Calculations on the (101) surface of Zr2Si (space group I4/mcm) (8.2 Å film) with DFT (LDA) yield a density of states within about 0.2 eV of the Fermi level of 0.901 states/eV per atom. Calculations on Ga2CO (space group No. 156) with PBE+D3 yield a density of states within about 0.2 eV of the Fermi level of 0.118 states/eV per atom.